Computed values

SrCd2Ga2 [I4/mmm], cell and coordinates from the r²SCAN meta-GGA; HSE06 + Boltzmann transport with a constant mean free path (remark: the same calculation in r2SCAN missed its lab check); apparent carrier concentration from the magnitude of the mean Hall coefficient at 295 K 3.35 ×10²² cm⁻³; ratio of Hall mobility to mean free path (in nm) at 295 K 1.26 cm²/Vs
Ga-I, crystal structure from r2SCAN, cell edges a, c, b in order of increasing length; r2SCAN + Boltzmann transport with a constant mean free path (remark: this method missed its lab check; the bands' parts of the mean Hall coefficient nearly cancel, so unequal scattering could change even its sign; so anisotropic that a polycrystal's value can lie far from the mean); apparent carrier concentration from the magnitude of the mean Hall coefficient at 295 K 11.9 ×10²² cm⁻³; ratio of Hall mobility to mean free path (in nm) at 295 K 0.275 cm²/Vs
Y3Os [Pnma], r2SCAN-relaxed structure, c < a < b; r2SCAN+SOC + Boltzmann transport with a constant mean free path (remark: the same calculation in r2SCAN missed its lab check); apparent carrier concentration from the magnitude of the mean Hall coefficient at 295 K 0.673 ×10²² cm⁻³; ratio of Hall mobility to mean free path (in nm) at 295 K 2.33 cm²/Vs
NaTl [P63/mmc], cell and coordinates from the r²SCAN meta-GGA; r2SCAN + Boltzmann transport with a constant mean free path (remark: this method missed its lab check; so anisotropic that a polycrystal's value can lie far from the mean); apparent carrier concentration from the magnitude of the mean Hall coefficient at 295 K 0.0837 ×10²² cm⁻³; ratio of Hall mobility to mean free path (in nm) at 295 K 12.6 cm²/Vs
Li7Sn2 [Cmmm], r2SCAN-relaxed structure, c < a < b; PBEsol + Boltzmann transport with a constant mean free path (remark: the same calculation in r2SCAN missed its lab check; so anisotropic that a polycrystal's value can lie far from the mean); apparent carrier concentration from the magnitude of the mean Hall coefficient at 295 K 2.47 ×10²² cm⁻³; ratio of Hall mobility to mean free path (in nm) at 295 K 0.568 cm²/Vs
AuTlSb [Pna21], r2SCAN-relaxed structure, c < a < b; r2SCAN+SOC + Boltzmann transport with a constant mean free path (remark: the same calculation in r2SCAN missed its lab check; without dispersion, so weakly bound layers or chains may lie too far apart; so anisotropic that a polycrystal's value can lie far from the mean); apparent carrier concentration from the magnitude of the mean Hall coefficient at 295 K 0.310 ×10²² cm⁻³; ratio of Hall mobility to mean free path (in nm) at 295 K 2.82 cm²/Vs
YAl2Ge2 [P-3m1], cell and coordinates from the r²SCAN meta-GGA; HSE06 + Boltzmann transport with a constant mean free path (remark: the same calculation in r2SCAN missed its lab check; so anisotropic that a polycrystal's value can lie far from the mean); apparent carrier concentration from the magnitude of the mean Hall coefficient at 295 K 1.05 ×10²² cm⁻³; ratio of Hall mobility to mean free path (in nm) at 295 K 3.31 cm²/Vs
BaIn2 [Imma], r2SCAN-relaxed structure, a < b < c; LAK + Boltzmann transport with a constant mean free path (remark: the same calculation in r2SCAN missed its lab check); apparent carrier concentration from the magnitude of the mean Hall coefficient at 295 K 0.512 ×10²² cm⁻³; ratio of Hall mobility to mean free path (in nm) at 295 K 1.79 cm²/Vs